indium monosulfide (R-3m, #166), freestanding sheet, 1 layer
functional: r²SCAN+D3(BJ)-ATM+SOC
hole mass (harmonic mean over directions): 4.320 m_e

Ge2Si5C (Amm2), neutral H interstitial, 32-atom cell
functional: GFN1-xTB (tight binding)
density of states within about 0.4 eV of the Fermi level: 0.258 states/eV per atom

W2RuNi2Si4 (P3m1), (11-20) surface, 7.8 Å film
functional: r2SCAN meta-GGA
mean distance to the nearest neighbour: 2.365 Å
distance between the film's outermost nuclei: 6.170 Å
shortest distance between two atoms: 2.282 Å

Pd$_3$Ni$_3$Ge$_2$Si(10-10) (P-62m, #189), 5.4 Å film
functional: HSE06 hybrid DFT
calculated band gap: 0.00 eV

Ti$_2$VSi$_2$Ge(100) (Cmmm, #65), 10.6 Å film
functional: r2SCAN meta-GGA
density of states within about 0.2 eV of the Fermi level: 0.589 states/eV per atom

ordered Zr$_{0.25}$Ti$_{0.75}$Se$_2$, freestanding sheet
functional: DFT-LDA
remark: doubtful: the k-points may have missed a band edge, or a crossing of bands
ionization energy: 5.56 eV

Hf$_2$Co$_2$In, (100)-oriented film, about 7 Å thick (on the ordered crystal's own axes)
functional: HSEsol
density of states within about 0.2 eV of the Fermi level: 0.499 states/eV per atom

HfPtPd$_2$(100) (I4/mmm, #139), 7.9 Å film
functional: r2SCAN meta-GGA
surface energy: 2.10 J/m2

Ta$_3$W$_2$Mo(11-20) (P3m1, #156), 9.1 Å film
functional: r²SCAN+SOC
remark: doubtful
density of states within about 0.2 eV of the Fermi level: 0.768 states/eV per atom

Nb2Mo6C3N5 (P3m1)
functional: DFT (PBEsol)
density of states within about 0.4 eV of the Fermi level: 0.325 states/eV per atom

CaCu$_3$Si$_3$GeO$_{12}$ (R-3, #148)
functional: HSE06 hybrid DFT
calculated band gap: 4.22 eV

Nb2WVS8 (Pmm2), neutral niobium-site vacancy (site 2 of 2), 24-atom supercell, elemental reference states
functional: HSE06+D3(BJ)
remark: doubtful: it includes the strain energy of another functional's geometry
defect formation energy: 5.17 eV

Zn$_2$InAl$_2$(100) (I4/mmm, #139), 5.9 Å film
functional: BEEF-vdW
work function: 4.43 eV

Zr2CrN3 (Immm), (010) surface, 6.7 Å film
functional: DFT (PBEsol)
density of states within about 0.2 eV of the Fermi level: 0.360 states/eV per atom
spin polarisation near the Fermi level: -1.29 %
largest spin moment on one atom: 2.522 μB

Ca2ZrO4 (Pbam), (100) surface, 14.2 Å film
functional: r²SCAN+D3(BJ)-ATM
surface energy: 1.69 J/m2

SrRu$_2$SiP(100) (I4mm, #107), 6.2 Å film
functional: optB86b-vdW
density of states within about 0.2 eV of the Fermi level: 0.763 states/eV per atom

CrIr (P4/mmm), (101) surface, 6.4 Å film
functional: DFT (PBEsol)
remark: doubtful
work function: 5.19 eV

DyCuSb$_2$ (P4/nmm, #129)
functional: SevenNet-l3i5 (machine-learned potential)
remark: without LO-TO splitting
top optical phonon: 141 cm-1

ordered SnS$_{1.75}$Te$_{0.25}$ (Pm, #6)
functional: r²SCAN+rVV10
density of states within about 0.4 eV of the Fermi level: 0.087 states/eV per atom

CoIn2 (I4/mcm), (101) surface, 8.4 Å film
functional: DFT-LDA
work function: 4.56 eV

Ba2RuAlO6 (Fm-3m)
functional: DFT (PBEsol)
remark: not the ground state
net moment: 0.28 μB/atom

WRuB$_4$ (P-6m2, #187)
functional: PET-MAD-S 1.6 (machine-learned potential)
shear modulus (Hill average): 200.7 GPa
Young's modulus (Hill average): 481.3 GPa
elastic constant C11: 478.0 GPa
elastic constant C12: 125.1 GPa
elastic constant C13: 114.0 GPa
elastic constant C33: 791.6 GPa

Mn$_2$CuAs$_2$O$_8$ (P-1, #2)
functional: r2SCAN meta-GGA
energy of formation: -1.52 eV/atom

plumboselite (Pb$_3$SeO$_5$), Sb substituting for Se, 1 in 4
functional: MS-PBEl
remark: doubtful: it includes the strain energy of another functional's geometry
substitution energy: 0.30 eV